First-principles data

tetragonal ScPtPdZn (space group No. 119)
functional: PBEsol+DMFT
maximum long-time d-shell magnetic moment in the paramagnetic phase: 0.018 μ_B
largest instantaneous d-electron local moment: 0.703 μ_B
ratio of the quasiparticle effective mass to the band mass: 1.005